First-principles data

| Formula | Space group | Case | Theory | Resistivity at 300 K [μΩ cm] |
|---|---|---|---|---|
| Sc$_2$IrAg | Fm$\bar{3}$m | with the lattice vectors of Sc$_2$IrCu | DFT-PBEsol | 11.0 |